We ran PBEsol on HSE06 geometries on a nearest-neighbor Nb_Hf–V_O pair in monoclinic hafnia in P2_1/c, monoclinic (charge 0, spin 1/2, on the O site with 4 Hf at a mean 2.20 Å, about C1 symmetry, nucleus: Nb with 6 O at 2.04 to 2.24 Å, part of the defect and with the most spin) and found that its spin density integrated over the atom's Voronoi cell is 0.671 electrons. We ran DD-PBE0 on HSE06 geometries on a nearest-neighbor P_Si–Ti_Si pair in 4H-silicon carbide (4H polytype, charge 0, spin 1/2, on the quasi-cubic site of Si and the quasi-cubic site of Si, about C1 symmetry, nucleus: Si with 4 C at 1.85 to 1.91 Å, 3.17 Å from the atom with the most spin) and found that its spin density integrated over the atom's Voronoi cell is 0.013 electrons.